Computed values

crystal & symmetry & system & functional & remark & length of the most stretched O–O bond at 0% tensile strain [Å] & length of the most stretched O–O bond at 1% tensile strain [Å] & length of the most stretched O–O bond at 2.5% tensile strain [Å] & length of the most stretched O–O bond at 5% tensile strain [Å] \\
\hline
cubic CeO2 & Fm-3m & CaF2-type, under uniaxial tensile stress along [100] & DFT-r2SCAN & run without spin, though a magnetic state lies lower at the highest stress & 2.720 & 2.747 & 2.788 & 2.856 \\